1. the gas-phase dissociative ionization e⁻ + CFClBr → CFCl + Br⁺ + 2 e⁻: CCSD(T)//ωB97X-D3(BJ) (remark: not checked against measurements) 0 K thermochemical threshold energy 13.44 eV
2. freestanding Hf0.5Zr0.5O2 membrane with (001) faces and 2 cation layers, derived from the tetragonal P42/nmc polymorph, indexed using lattice parameters 3.6, 3.6 and 5.2 Å, Hf planes alternating with Zr planes, 2 exchange(s) of type O → 2 F per 26 Å² on each of the two surfaces: r2SCAN+rVV10 (remark: not checked against measurements; the film left that phase as it relaxed, and what it became depends on the search) ECoN in cation layer 1 from the surface (mean of both sides) 6.9
3. amorphous TiO2 with 4.1 OH/nm², reaction O-H* + Ru(tmm)(CO)3 → O-Ru(CO)3(tmm·H)* (Ru(tmm)(CO)3 = tricarbonyl(trimethylenemethane)ruthenium) at a full inhibitor layer of acetic acid (bound by AcOH + OH* → C2H3O2* + H2O; 4.1 per nm²), less one molecule per cell,, in-plane cell area 1.46 nm²: r2SCAN+rVV10 (remark: one patch of a glass that a learned potential made) reacting H-C distance at the transition state 1.88 Å, reacting Ru-O distance at the transition state 2.69 Å, reacting O-H distance at the transition state 0.99 Å, reacting Ru-C distance at the transition state 3.08 Å
4. AlCp adsorbed on Al/Rh-terminated RhAl(110): RPBE//rev-vdW-DF2 (remark: the same calculation in rev-vdW-DF2 missed its lab check on binding energies) Gibbs adsorption energy within the harmonic approximation at 200 °C and 10 Pa -1.16 eV, Gibbs adsorption energy within the harmonic approximation at 300 °C and 10 Pa -0.92 eV, Gibbs adsorption energy within the harmonic approximation at 400 °C and 10 Pa -0.68 eV
5. gas-phase dissociative electron attachment e⁻ + HfF2(NMe2) → HfF(NMe2)⁻ + F: PBE0-D3(BJ)//ωB97X-D3(BJ) (remark: not checked against measurements) 0 K thermochemical threshold energy 6.33 eV
6. formation of RhH(Me-amd)(SiH3)(CO)2 from Rh(Me-amd)(CO)2 and SiH4 by gas-phase oxidative addition, Me-amd: N,N'-dimethylacetamidinate: transition-state theory with Eckart tunneling on ωB97M-V//ωB97X-D3(BJ) (remark: this method missed its lab check on rates; may be far slower at low pressure) log10 of the bimolecular rate constant in cm³/(molecule·s) at 100 °C (high-pressure limit) -20.2, log10 of the bimolecular rate constant in cm³/(molecule·s) at 200 °C (high-pressure limit) -18.8, log10 of the bimolecular rate constant in cm³/(molecule·s) at 300 °C (high-pressure limit) -17.9, log10 of the bimolecular rate constant in cm³/(molecule·s) at 400 °C (high-pressure limit) -17.2
7. thermal ALD of TaSi2 on Si-terminated TaSi2(10-12) using TaBr5 and then SiH3N(CH3)2, doses: 10 Pa for 2 s then 100 Pa for 10 s, with 5 s purges: a mean-field microkinetic model on rev-vdW-DF2 (worse than guessing on published processes) (remark: this model missed its lab check; some by-products' volatility is assumed; saturation is unsure, as dense layers rebuild the surface; self-limited growth, with solid Si3N4 favoured) net areal density of Si atoms added per cycle at 200 °C 0.41 atoms/nm², net areal density of Ta atoms added per cycle at 200 °C 0.20 atoms/nm²
8. monoclinic ZrO2 (space group No. 14), hafnium at an interstitial site, most stable configuration on the diffusion path: r²SCAN (remark: a rival form or path lies close; not checked against measurements) charge-state +4 relaxation volume, Fermi level pinned to the valence band edge 20.3 Å^3, defect relaxation volume in charge state +4 at EF = E_CBM 20.8 Å^3
9. HfO2 with the monoclinic P21/c crystal structure, film constrained in plane to the (011) net of the polar phase, biaxially strained by -1%, in its own energetically favored orientation: LDA (remark: not checked against measurements) average clamped static dielectric constant 20.3, static permittivity normal to the film (at fixed strain, with its long axis at about 45° to the film's normal, its twofold axis in the film's plane and the normal within its acute angle) 17.5, mean optical dielectric constant 4.97, lowest principal static κ at fixed strain 15.3, median principal value of the static relative permittivity tensor, constant strain 20.9, largest principal static dielectric constant at fixed strain 24.8
10. WC (space group No. 187), free-standing 0.97 nm diameter [10-10] nanowire, modeled as a periodic W18C18 cell of 36 atoms: r²SCAN bond deficit of the ideal cut normalised to the bulk bond count (r_cut = 2.64 Å) 24 %, share of atoms with fewer nearest neighbours than in the bulk (ideal cut) 61 %
11. gaseous Ir(EtCp)(cod), name: (1,5-cyclooctadiene)(ethylcyclopentadienyl)iridium: r2SCAN-D4//ωB97X-D3(BJ) (remark: not checked against measurements) IP_vert 6.84 eV, AIE 6.47 eV
12. rearranged form of fluorinated wurtzite ZnO(10-10), with F, after replacing 2.2 O per nm² by 2 F each, removal of one surface atom as ZnF2(g), 1.34 nm² cell: HSE06//r2SCAN+rVV10 (remark: not checked against measurements; a rebuilt layer, which a real surface needn't reach; an upper bound) ΔE_rem (minimum over sites found, any ligands supplied by the surface) 2.55 eV
13. gaseous Cr(CO)3, name: tricarbonylchromium: PBE0-D3(BJ)//ωB97X-D3(BJ) (remark: a ground state's spin is unsure) ΔE(quintet → singlet) excluding zero-point energy 0.20 eV, triplet–quintet electronic energy gap, E(triplet) − E(quintet) 0.37 eV
14. TiSi (space group No. 62), free-standing 0.54 nm thick (010) film, 3 ML thick: PBEsol on rescaled r2SCAN geometries (remark: not checked against measurements) energy per atom relative to the bulk crystal at 0 K 0.725 eV per atom, effective surface energy γ_eff at 0 K (excess energy per nominal area) 2.17 J/m²
15. I in place of one Ni atom in the top plane of the ferromagnetic Ni(111) surface, I shifts off the site during geometry optimization: rev-vdW-DF2 perpendicular height of iodine measured from the outermost atoms of the clean surface 1.28 Å, distance of I from the ideal lattice position 1.28 Å, nearest I–Ni separation 2.78 Å, q_Bader(I) -0.14 e, change in the slab's magnetic moment -0.8 μB, maximum atomic displacement d_max in the host 0.02 Å
16. the gas-phase reaction InMe2I → InMeI + Me: a collision-limit estimate on ωB97M-V//PBE0-D3(BJ) (remark: not checked against measurements) upper limit of log10 k∞ (k∞ in s⁻¹) at 200 °C -10.6, upper limit of log10 k∞ (k∞ in s⁻¹) at 300 °C -5.6, upper limit of log10 k∞ (k∞ in s⁻¹) at 400 °C -2.0